DFT results

Compound  Symmetry  System  Functional  Remark  Result
hydroxylated α-cristobalite SiO2(101) (single silanols, 4.9 OH/nm²)  -  N atom (in a molecule with no bond to the surface; bonded to 2 C; accepting an H bond from O) of intact adsorbed 1,2,4-triazole, coverage 0.61 per nm²  r2SCAN ΔSCF on r2SCAN+rVV10 geometries  not checked against measurements  core-level N 1s binding-energy shift (relative to N bonded to 2 C in gaseous triazole) 0.45 eV; initial-state part of the N 1s shift (relative to N bonded to 2 C in gaseous triazole) 1.36 eV; final-state (screening) part of the N 1s shift (relative to N bonded to 2 C in gaseous triazole) -0.91 eV
cobalt disilicide (CoSi2)  Fm-3m, No. 225  fluorite-type structure, in biaxial tension in (100), equal strains in the plane, free along its normal  DFT-r2SCAN  -  biaxial modulus (at small strain) 230 GPa
bimolecular gas-phase exchange CuCl + Al(C2H5)3 → Cu(C2H5) + Al(C2H5)2Cl  -  -  PW6B95-D3(BJ)//ωB97X-D3(BJ)  not checked against measurements  reaction enthalpy at 298 K -37.0 kJ/mol
tetragonal (P42/nmc) HfO2 with Al on 6.25% of the cation sites and Ta on 6.25% of the cation sites  -  stress-free, one quasi-random Hf28Al2Ta2O64 cell  DFT (LDA)  not checked against measurements; the tetragonal cell is distorted, and is tetragonal only on average  mean optical permittivity 5.09